Compound & Symmetry & Case & Method & Result \\
\hline
trigonal CdHgSeTe & #156 & neutral interstitial F, 36-atom cell, from the pure elements & r²SCAN & defect formation enthalpy ΔH$_f$ -2.0 eV \\
Cu3Au-type PtNi$_3$(111) & - & 10.6 Å film & DFT-LDA & net spin moment 0.6 μB per atom \\